formula; symmetry; case; theory; remark; result
WFCl₂⁺ + Cl dissociation pathway of isolated WFCl₃⁺; -; -; ωB97M-V//ωB97X-D3(BJ); "not checked against measurements; a ground state's spin is unsure"; 0 K dissociation energy 3.81 eV
AlNi; No. 221; freestanding 0.41-nm-thick (111)-oriented thin film, 5-atomic-layer slab, Al termination on both surfaces, 300 K, current ∥ [12̄1]; PBEsol on rescaled r2SCAN geometries; not checked against measurements; "ballistic Landauer conductance per width 4.71 G₀/nm; G_ballistic/A 0.884 ×10¹⁵ S/m²; ballistic conductance per unit area relative to bulk 0.843; (σ/τ)/(σ/τ)_bulk at equal constant τ 0.888"
gas-phase ion-pair formation e⁻ + GeCl2(OMe) → GeCl(OMe)⁺ + Cl⁻ + e⁻; -; -; r2SCAN-D4//ωB97X-D3(BJ); not checked against measurements; thermodynamic threshold energy at 0 K 7.93 eV
In₂O₃ in the amorphous state; -; "In atom (with a share of the trapped electrons; neighbours O at 2.05, 2.10, 2.24 and 2.38 Å; nearest metal In at 2.89 Å; 2.71 Å from the defect) at interstitial H (charge -1; as a hydroxyl; nearest metals In at 2.7 Å, In at 2.7 Å, In at 2.8 Å, In at 3.0 Å and In at 3.1 Å)"; DFT (r2SCAN); "a learned potential made the glass; it may ionize in a larger cell; metals trap two of the electrons, and in HSE06 such forms are almost never as stable as charge +1"; change in atomic-sphere s occupancy Δn_s (same atom, with the defect minus without) 0.08
amorphous In-Ga-Zn oxide (In:Ga:Zn = 2:1:1); -; "In atom (neighbours O at 2.06, 2.16, 2.17 and 2.21 Å; H at 1.78 Å; nearest metal Zn at 3.09 Å; 1.78 Å from the defect) at interstitial H (charge -1; as H on metal; nearest metals In at 1.8 Å, In at 2.3 Å, Zn at 2.4 Å, Zn at 3.0 Å and Zn at 3.1 Å)"; DFT (r2SCAN); "such values missed their lab check, which had only other elements; a learned potential made the glass; usually not the lowest form at this charge"; "C_Q (e²qQ/h) of ¹¹⁵In 198 MHz; EFG tensor asymmetry 0.72"
H₂(ads) on C₆H₆-precovered Mo(110) with a C₆H₆ areal density of 1.1 × 10^14 cm⁻²; -; surface cell area 1.75 nm²; optB88-vdW//rev-vdW-DF2; the same calculation in rev-vdW-DF2 missed its lab check on clean surfaces; adsorption energy E_ads (negative = bound) -0.35 eV
amorphous SiO2; -; one N2 molecule, at one cell's lowest site, centred 3.22 Å from the nearest atom of the undisturbed glass, closest contact N to O 3.15 Å; rev-vdW-DF2 on r2SCAN+rVV10 geometries; "not checked against measurements; a learned potential made the glass"; gas insertion energy E_ins (w.r.t. the free gas, negative for binding) -0.28 eV
gas-phase dissociative electron attachment e⁻ + AcOMe → CH3OC(O)CH2 + H⁻; -; parent molecule: methyl acetate; B2GP-PLYP-D3(BJ)//ωB97X-D3(BJ); not checked against measurements; thermodynamic threshold energy at 0 K 3.60 eV
model 3 of the SiO₂/Si(001) interface; -; "Si atom (bonded to 4 Si at 2.35 to 2.48 Å; 2.2 Å from the defect's centre; 7.6 Å into the Si from the interface) at a Si vacancy (charge -1; spin moment 1 μB; 8.8 Å into the Si from the interface) in a stack"; PBEsol ΔSCF on HSE06 geometries; "atoms' shifts narrowly missed their lab check; one small model of the interface; atoms move off their sites; the frozen core made Si's shifts 12% too large in test molecules"; "initial-state (IS) core-level shift ΔE_IS of Si 2p, with the mean binding energy inside the defect-free silicon taken as zero -0.30 eV; Si 2p BE shift due to core-hole screening, relative to the mean line inside the Si in the absence of the defect -0.12 eV"
InAs (F-43m) with Se on 3.7% of the As sites (6.6×10²⁰ cm⁻³); -; periodic array of neutral dopants, at the undoped r2SCAN+rVV10 lattice, no spin-orbit coupling; TASK on r2SCAN geometries; "not checked against measurements; the sampled k-points may miss some valleys"; Fermi energy measured from the bottom of the conduction band 1.296 eV
the gas-phase dissociative ionization e⁻ + Al(acac)3 → Al(acac)2⁺ + acac + 2 e⁻; -; acac: acetylacetonato; r2SCAN-D4//ωB97X-D3(BJ); not checked against measurements; thermodynamic threshold energy at 0 K 9.05 eV
gaseous HfCl4(py); -; name: tetrachloro(pyridine)hafnium; binary-encounter-Bethe (BEB) theory on Hartree-Fock orbitals with an ωB97M-V threshold; "not checked against measurements; Hartree-Fock's electronic state may differ from DFT's"; "peak electron-impact TICS 26.5 Å²; electron energy E_max at peak ionization cross section 74 eV"